Calculated properties

| compound | space group | case | functional | remark | surface energy [J/m^2] |
|---|---|---|---|---|---|
| AlB2N2P | I-4m2 | (100) surface, 8.9 Å film | PET-OMat-S (machine-learned potential) | - | 1.3 |
| rhombohedral TlO₃Cl(112̄0) surface | No. 160 | 11.9 Å thin film | DFT-PBEsol | - | 0.1 |
| monoclinic Al₃Ga₂Zr(001) surface | No. 15 | 7.8 Å thin film | HSE12s | doubtful: it includes the strain energy of another functional's geometry | 0.8 |
| tetragonal CoLa₄Te₂(100) surface | No. 139 | 12.1 Å thin film | DFT-HSE06 | doubtful: it includes the strain energy of another functional's geometry | 0.5 |